Within optB88-vdW//rev-vdW-DF2, AlF3(ads) on NiAl(100) with Al termination (remark: the same calculation in rev-vdW-DF2 missed its lab check) is found to have an energy of adsorption (negative = exothermic) of -2.79 eV and a formation energy w.r.t. Al(s) + HF(g) + H2(g) of -6.86 eV. SiH3(NiPr2) adsorbed on bare hexagonal La2O3(0001) (coverage 0.83 per nm², intact) was studied in RPBE-D3//r2SCAN+rVV10 (remark: not checked against measurements), where its adsorption energy, defined as E(adsorbate/surface) − E(surface) − E(free adsorbate) equals -0.73 eV. AlHMe2 adsorbed on bare monoclinic HfO2(-111) (coverage 0.76 per nm², intact) was studied in RPBE-D3//r2SCAN+rVV10 (remark: not checked against measurements; counts from the monomer, though the vapour can be largely dimers), where its adsorption energy, defined as E(adsorbate/surface) − E(surface) − E(free adsorbate) equals -2.27 eV. Within RPBE//rev-vdW-DF2, RuCp2 adsorbed on Ru(0001) precovered with 7.5 CO per nm² (surface cell area 1.59 nm²) (remark: the same calculation in rev-vdW-DF2 missed its lab check on clean surfaces) is found to have an energy of adsorption (negative = exothermic) of 1.16 eV and an adsorption energy difference from the bare surface (positive if weaker) of 0.63 eV. Within optB88-vdW//rev-vdW-DF2, SiCl4 on Si-terminated Mo3Si(110) with 8.9 C atoms per nm² preadsorbed (surface cell area 1.35 nm²) (remark: the same calculation in rev-vdW-DF2 missed its lab check on clean surfaces; the surface itself rearranges; may include a further rebuilding of the surface) is found to have an energy of adsorption (negative = exothermic) of -0.57 eV and an adsorption energy difference from the bare surface (positive if weaker) of -0.03 eV. HfCp(NMe2)3 adsorbed on a free monolayer of WS2 (coverage 0.72 per nm², intact) was studied in ωB97M-V//r2SCAN+rVV10 (remark: not checked against measurements), where its adsorption energy, defined as E(adsorbate/surface) − E(surface) − E(free adsorbate) equals -0.91 eV. Within RPBE//rev-vdW-DF2, the CHCCHCO adsorbate on the Al/Ru-terminated RuAl(110) facet (remark: the same calculation in rev-vdW-DF2 missed its lab check) is found to have an energy of adsorption (negative = exothermic) of -2.89 eV and a formation energy referenced to gas-phase CH4, H2O and H2 of 5.92 eV. Mo(C6H6)2* on H-precovered Mo(110), 4.6 H nm⁻² (surface cell area 1.75 nm²) was studied in RPBE//rev-vdW-DF2 (remark: the same calculation in rev-vdW-DF2 missed its lab check on clean surfaces), where its energy of adsorption (negative = exothermic) equals -0.08 eV. Within optB88-vdW//rev-vdW-DF2, Al(C2H5)3 adsorbed on Al/Co-terminated CoAl(110) precovered with 2.2 PF3 per nm² (0.91 nm² cell) (remark: the same calculation in rev-vdW-DF2 missed its lab check on clean surfaces; an adsorbed state may be short-lived; it may split as it lands) is found to have an energy of adsorption (negative = exothermic) of -1.31 eV and an adsorption energy difference from the bare surface (positive if weaker) of 0.36 eV. Within r2SCAN+rVV10, W(CO)6 adsorbed on Cl-terminated Si(111), with one Cl on each top Si atom (molecular adsorbate, areal density 0.87 nm⁻²) (remark: not checked against measurements) is found to have an adsorption energy, defined as E(adsorbate/surface) − E(surface) − E(free adsorbate) of -0.33 eV. HCOOH adsorbed on the Rh(111) surface with 1.3 preadsorbed acetylacetonate ligands per nm² (1.57 nm² cell, acac: acetylacetonate) was studied in rev-vdW-DF2 (remark: this method missed its lab check on clean surfaces), where its energy of adsorption (negative = exothermic) equals -0.83 eV. ZrCl4 on AlN(10-10) with every surface Al bonded to one F and every surface N bonded to one H (molecular adsorbate, areal density 1.08 nm⁻²) was studied in RPBE-D3//r2SCAN+rVV10 (remark: not checked against measurements), where its adsorption energy, defined as E(adsorbate/surface) − E(surface) − E(free adsorbate) equals -1.00 eV. Within ωB97M-V//r2SCAN+rVV10, CH4 adsorbed on α-cristobalite SiO2(101) with 4.9 NH2 per nm² (molecular adsorbate, areal density 0.61 nm⁻²) (remark: not checked against measurements; the surface is metastable, as it has a lower form) is found to have an adsorption energy, defined as E(adsorbate/surface) − E(surface) − E(free adsorbate) of -0.21 eV. SiH3N(CH3)2 on CH2CHCH2-covered, Si-terminated NiSi2(111) (CH2CHCH2 coverage 5.2 nm⁻²) (surface cell area 1.15 nm²) was studied in r2SCAN+rVV10//rev-vdW-DF2 (remark: the same calculation in rev-vdW-DF2 missed its lab check on clean surfaces; the surface itself rearranges; the layer has a lower arrangement that the search missed; the search may have missed a lower arrangement of the layer), where its energy of adsorption (negative = exothermic) equals -0.53 eV. Within rev-vdW-DF2, GaEt3 adsorbed on θ-TaN(0001), with a full layer of NH in the places of the next N (molecular adsorbate, areal density 1.12 nm⁻²) (remark: not checked against measurements; an idealized termination) is found to have an adsorption energy, defined as E(adsorbate/surface) − E(surface) − E(free adsorbate) of -0.74 eV. AlI3 on F-precovered (17.5 nm⁻²) Al-terminated γ-TiAl(110) (surface cell area 1.37 nm²) was studied in RPBE//rev-vdW-DF2 (remark: the same calculation in rev-vdW-DF2 missed its lab check on clean surfaces; the surface itself rearranges; the layer rearranges into a higher form than its reference, and a lower one may exist; it may split as it lands; the layer has a lower arrangement that the search missed; the search may have missed a lower arrangement of the layer; may include a further rebuilding of the surface), where its energy of adsorption (negative = exothermic) equals -0.43 eV. Within rev-vdW-DF2//r2SCAN+rVV10, trisilylamine adsorbed on hydroxylated wurtzite ZnO(0001), with 5.6 bridging OH per nm² (molecular adsorbate, areal density 0.92 nm⁻²) (remark: not checked against measurements; the slab has an unscreened polarization field; at best metastable, as a reacted form is lower in r2SCAN+rVV10; a bond of the surface opens) is found to have an adsorption energy, defined as E(adsorbate/surface) − E(surface) − E(free adsorbate) of -1.17 eV. Within rev-vdW-DF2, H2 on the Al/Sc-terminated (111) surface of Al3Sc at an initial N(CH3)2 coverage of 4.3 nm⁻² (surface cell area 1.16 nm²) (remark: this method missed its lab check on clean surfaces) is found to have an energy of adsorption (negative = exothermic) of -0.32 eV. Within RPBE-D3//r2SCAN+rVV10, CF2 on bare Ge(111)-(2×2) featuring adatoms and rest atoms (molecular adsorbate, areal density 0.60 nm⁻²) (remark: the same calculation in r2SCAN+rVV10 missed its lab check; at best metastable, as a reacted form is lower in r2SCAN+rVV10; a bond of the surface opens) is found to have an adsorption energy, defined as E(adsorbate/surface) − E(surface) − E(free adsorbate) of -1.58 eV. Within r2SCAN+rVV10//rev-vdW-DF2, TiF4 on CH3-covered, Al-terminated Al3Ti(110) (CH3 coverage 7.1 nm⁻²) (surface cell area 1.4 nm²) (remark: the same calculation in rev-vdW-DF2 missed its lab check on clean surfaces; the surface itself rearranges; the layer rearranges into a lower form than its reference; an adsorbed state may be short-lived; the layer has a lower arrangement that the search missed; the search may have missed a lower arrangement of the layer; the layer is metastable) is found to have an energy of adsorption (negative = exothermic) of -1.79 eV and an adsorption energy difference from the bare surface (positive if weaker) of 0.89 eV. Within r2SCAN+rVV10, HCOOH adsorbed on bare Ni(111) (coverage 1.20 per nm², intact) (remark: this method missed its lab check) is found to have an adsorption energy, defined as E(adsorbate/surface) − E(surface) − E(free adsorbate) of -0.83 eV. Within r2SCAN+rVV10, CF2 on clean F-43m ZnS(110) (molecular adsorbate, areal density 0.82 nm⁻²) (remark: this method missed its lab check; a bond of the surface opens) is found to have an adsorption energy, defined as E(adsorbate/surface) − E(surface) − E(free adsorbate) of -0.96 eV. Within r2SCAN+rVV10//rev-vdW-DF2, AlCl3 adsorbed on Al-terminated θ-CuAl2(001) precovered with 2.2 Me-amd per nm² (1.83 nm² cell, Me-amd: N,N'-dimethylacetamidinate) (remark: the same calculation in rev-vdW-DF2 missed its lab check on clean surfaces; the layer has a lower arrangement that the search missed) is found to have an energy of adsorption (negative = exothermic) of -2.28 eV. Within rev-vdW-DF2//r2SCAN+rVV10, N2H4 on clean GaN(10-10) (molecular adsorbate, areal density 1.01 nm⁻²) (remark: not checked against measurements) is found to have an adsorption energy, defined as E(adsorbate/surface) − E(surface) − E(free adsorbate) of -1.98 eV. PF3-precovered Ir(111) (1.9 PF3 per nm²) with adsorbed IrH(PF3)4 (surface cell area 1.61 nm²) was studied in r2SCAN+rVV10//rev-vdW-DF2 (remark: the same calculation in rev-vdW-DF2 missed its lab check on clean surfaces; an adsorbed state may be short-lived; only a state on top of the layer, and a chemisorbed one may have been missed), where its energy of adsorption (negative = exothermic) equals -1.07 eV. Within RPBE, AsH3 on clean Al(111) (molecular adsorbate, areal density 0.91 nm⁻²) (remark: the same calculation in r2SCAN+rVV10 missed its lab check; the program warned about an electronic state) is found to have an adsorption energy, defined as E(adsorbate/surface) − E(surface) − E(free adsorbate) of -0.03 eV. Co(tmeda)Cl2 adsorbed on Co/Si-terminated CoSi2(110) (tmeda: tetramethylethylenediamine) was studied in r2SCAN+rVV10//rev-vdW-DF2 (remark: the same calculation in rev-vdW-DF2 missed its lab check; some starts fell apart, so it may be short-lived), where its energy of adsorption (negative = exothermic) equals -1.88 eV and its E_f [Co(s)/CH4(g)/NH3(g)/HCl(g)/H2(g) references] equals 3.12 eV. Within rev-vdW-DF2, CH3 on Si-terminated MnP-type RhSi(011) (cell axes b < a < c) pre-covered with 8.8 Cl/nm² (surface cell area 1.58 nm²) (remark: this method missed its lab check on clean surfaces) is found to have an energy of adsorption (negative = exothermic) of -2.05 eV and an adsorption energy difference from the bare surface (positive if weaker) of 0.59 eV. Ti(NMe2)4 adsorbed on hydroxylated bixbyite In2O3(111), with 3.4 bridging OH per nm² (molecular adsorbate, areal density 0.56 nm⁻²) was studied in r2SCAN+rVV10 (remark: not checked against measurements; a bond of the surface opens), where its adsorption energy, defined as E(adsorbate/surface) − E(surface) − E(free adsorbate) equals -1.81 eV. HNMe2 adsorbed on bare tetragonal W2N(001), of the β-Mo2N type (molecular adsorbate, areal density 0.68 nm⁻²) was studied in vdW-DF2 (remark: the same calculation in r2SCAN+rVV10 missed its lab check; the surface is metastable, as it has a lower form), where its adsorption energy, defined as E(adsorbate/surface) − E(surface) − E(free adsorbate) equals -1.43 eV. Within r2SCAN+rVV10//rev-vdW-DF2, atomic Cl adsorbed on Al-terminated Ni2Al3(10-11) (remark: the same calculation in rev-vdW-DF2 missed its lab check) is found to have an energy of adsorption (negative = exothermic) of -4.45 eV and a formation energy (reference species: HCl(g), H2(g)) of -2.18 eV. bare m-ZrO2(-111) with adsorbed C2H2 (molecular adsorbate, areal density 0.75 nm⁻²) was studied in HSE06-D3//r2SCAN+rVV10, where its adsorption energy, defined as E(adsorbate/surface) − E(surface) − E(free adsorbate) equals -1.26 eV.